We ran r2SCAN+SOC on Ag<sub>Cu</sub> in MgCuIn<sub>4</sub> in I4/mcm (on 1 of 4 sublattice sites) (remark: doubtful: it includes the strain energy of another functional's geometry) and found that its substitution energy E<sub>sub</sub> is -0.15 eV. We ran DFT (r2SCAN) on Ga<sub>Co</sub> (next to 6 Al and 6 Co) in TiCo<sub>2</sub>Al<sub>2</sub> in R3m (on 1 of 14 sublattice sites) (remark: doubtful: it includes the strain energy of another functional's geometry) and found that its substitution energy E<sub>sub</sub> is 0.43 eV. We ran vdW-DF3-opt2 on I<sub>Te</sub> (site 1 of 3) in HfTe<sub>3</sub> in P2<sub>1</sub>/m (on 1 of 24 sublattice sites) (remark: doubtful: it includes the strain energy of another functional's geometry) and found that its substitution energy E<sub>sub</sub> is -0.40 eV. We ran MACE-MPA-0 (machine-learned potential) on Cl<sub>Se</sub> (site 1 of 2) in SrCa<sub>5</sub>Se<sub>6</sub> in C2/m (on 1 of 18 sublattice sites) and found that its substitution energy E<sub>sub</sub> is 0.05 eV. We ran r2SCAN+SOC on Sb<sub>Ta</sub> in A15 Ta<sub>3</sub>Sn (on 1 of 24 sublattice sites) and found that its substitution energy E<sub>sub</sub> is 1.00 eV. When Au substituting for Si in Nb3Si2 in P4/mbm (1 in 12) is calculated with DFT (r2SCAN), the substitution energy E<sub>sub</sub> is 1.24 eV. We ran MACE-MPA-0 (machine-learned potential) on Nb<sub>U</sub> in MgZn2-type UNi<sub>2</sub> (on 1 of 12 sublattice sites) and found that its substitution energy E<sub>sub</sub> is 0.26 eV. We ran DFT (LDA) on Pb<sub>Sc</sub> in Sc<sub>2</sub>C in P-3m1 (on 1 of 18 sublattice sites) (remark: doubtful: it includes the strain energy of another functional's geometry) and found that its substitution energy E<sub>sub</sub> is 1.55 eV. When Al<sub>Pt</sub> in Pt<sub>3</sub>In<sub>8</sub>Ga in Pm-3m (on 1 of 6 sublattice sites) is calculated with r2SCAN+rVV10, the substitution energy E<sub>sub</sub> is 2.13 eV. When Ge<sub>As</sub> in Sr<sub>5</sub>BiAs<sub>2</sub> in Fmmm (on 1 of 8 sublattice sites) is calculated with DFT (PBEsol), the substitution energy E<sub>sub</sub> is 1.48 eV. We ran PET-OMAD-S (machine-learned potential) on Zr<sub>Hf</sub> in HfTi<sub>4</sub>C<sub>5</sub> in R-3m (on 1 of 4 sublattice sites) and found that its substitution energy E<sub>sub</sub> is 0.26 eV. When Na<sub>Sb</sub> in SnSb<sub>2</sub>Te<sub>4</sub> in R-3m (on 1 of 8 sublattice sites) is calculated with rVV10, the substitution energy E<sub>sub</sub> is -0.78 eV. We ran r2SCAN+D3(BJ) on Cd<sub>Zn</sub> in Ba<sub>2</sub>ZnO<sub>2</sub>Cl<sub>2</sub> in C2/m (on 1 of 6 sublattice sites) and found that its substitution energy E<sub>sub</sub> is 0.73 eV. We ran DFT (r2SCAN) on Mo<sub>Sn</sub> in 4H-SnS<sub>2</sub> (on 1 of 8 sublattice sites) (remark: doubtful: it includes the strain energy of another functional's geometry) and found that its substitution energy E<sub>sub</sub> is 0.06 eV. When C substituting for N (next to 2 Hf, 3 Sc and 1 Zr) in Sc4Hf3ZrN8 in R-3m (1 in 16) is calculated with DFT (PBEsol), the substitution energy E<sub>sub</sub> is 2.16 eV. When Cu<sub>Zn</sub> (next to 4 Se) in Zn<sub>4</sub>SSe<sub>3</sub> in P-4m2 (on 1 of 16 sublattice sites) is calculated with DFT (PBEsol), the substitution energy E<sub>sub</sub> is 1.47 eV. We ran r2SCAN+D3(BJ)-ATM on P<sub>N</sub> (next to 3 In, 1 Sc and 2 Y) in YScInN<sub>3</sub> in P2/m (on 1 of 12 sublattice sites) and found that its substitution energy E<sub>sub</sub> is 2.42 eV. We ran DFT (LDA) on P<sub>Se</sub> (site 6 of 9) in Ti<sub>2</sub>Sn<sub>3</sub>SSe<sub>9</sub> in P1 (on 1 of 18 sublattice sites) (remark: doubtful: it includes the strain energy of another functional's geometry) and found that its substitution energy E<sub>sub</sub> is 1.49 eV. We ran r2SCAN+rVV10 on Nb<sub>Sb</sub> (site 3 of 3) in hexagonal Sb<sub>2</sub>Te in P-3m1 (on 1 of 24 sublattice sites) and found that its substitution energy E<sub>sub</sub> is 2.14 eV. When Nb<sub>Ge</sub> in ilmenite-type ZnGeO<sub>3</sub> in R-3 (on 1 of 8 sublattice sites) is calculated with mBEEF (remark: doubtful: it includes the strain energy of another functional's geometry), the substitution energy E<sub>sub</sub> is -1.55 eV. We ran DFT (PBEsol) on Bi substituting for Ru in RuN2 in Pnnm (1 in 8) and found that its substitution energy E<sub>sub</sub> is 2.83 eV. We ran DFT (r2SCAN) on Ge substituting for Bi in Fr3Bi in Fm-3m (1 in 8) and found that its substitution energy E<sub>sub</sub> is 2.53 eV. We ran rVV10 on Bi<sub>Hg</sub> (site 2 of 2) in Hg<sub>2</sub>Zn<sub>4</sub>S<sub>3</sub>Se<sub>3</sub> in P3m1 (on 1 of 8 sublattice sites) (remark: doubtful: it includes the strain energy of another functional's geometry) and found that its substitution energy E<sub>sub</sub> is 0.58 eV. When Pb<sub>In</sub> in ScCd<sub>3</sub>InO<sub>6</sub> in R3m (on 1 of 4 sublattice sites) is calculated with WC (remark: doubtful: it includes the strain energy of another functional's geometry), the substitution energy E<sub>sub</sub> is 1.54 eV. When Li<sub>Pt</sub> in L1₂-ordered Pt<sub>3</sub>Ag (on 1 of 24 sublattice sites) is calculated with r2SCAN-L (remark: doubtful: it includes the strain energy of another functional's geometry), the substitution energy E<sub>sub</sub> is -0.98 eV. When K substituting for Sr in SrAgCu2Sb2 in P-3m1 (1 in 4) is calculated with vdW-DF-cx (remark: doubtful: it includes the strain energy of another functional's geometry), the substitution energy E<sub>sub</sub> is 1.47 eV. When Pt<sub>Ni</sub> in Mg<sub>2</sub>Ni<sub>3</sub>B in R-3m (on 1 of 12 sublattice sites) is calculated with rev-vdW-DF2 (remark: doubtful: it includes the strain energy of another functional's geometry), the substitution energy E<sub>sub</sub> is -0.75 eV. We ran PET-OMat-S (machine-learned potential) on Hf<sub>Zr</sub> in ZrNi<sub>2</sub>Al<sub>5</sub> in C2/m (on 1 of 4 sublattice sites) and found that its substitution energy E<sub>sub</sub> is 0.38 eV. When Bi<sub>Nb</sub> in Li<sub>3</sub>LaNb<sub>4</sub>O<sub>12</sub> in Im-3 (on 1 of 8 sublattice sites) is calculated with vdW-DF-C09 (remark: doubtful: it includes the strain energy of another functional's geometry), the substitution energy E<sub>sub</sub> is 5.25 eV. We ran PET-MAD-S 1.6 (machine-learned potential) on Lu<sub>Nb</sub> (site 2 of 2) in NbSe<sub>2</sub> in P6<sub>3</sub>/mmc (on 1 of 12 sublattice sites) (remark: doubtful: it includes the strain energy of another functional's geometry) and found that its substitution energy E<sub>sub</sub> is -1.18 eV. We ran DFT (r2SCAN) on Hf<sub>Zr</sub> in Zr<sub>2</sub>Pd<sub>9</sub>Cu in P4/mmm (on 1 of 4 sublattice sites) and found that its substitution energy E<sub>sub</sub> is -0.11 eV. When Sc<sub>W</sub> (site 2 of 2) in TiW<sub>2</sub>NbO<sub>8</sub> in Pmm2 (on 1 of 4 sublattice sites) is calculated with hybrid DFT (HSE06), the substitution energy E<sub>sub</sub> is -7.12 eV.